Computed values

B2GP-PLYP-D3(BJ)//ωB97X-D3(BJ) run on electron-impact ion-pair formation from gas-phase CuH2 giving CuH⁺ and H⁻ (remark: not checked against measurements) finished: thermochemical threshold Eth(0 K) = 10.08 eV